tetragonal ordered ZrSe0.75S0.25 (space group I4mm, No. 107) by MACE-MPA-0 (machine-learned potential) → formation energy from the elements -1.27 eV atom⁻¹
UCoO4 (space group Imma) by GGA-PBEsol → maximum site-projected spin moment 2.439 μ_B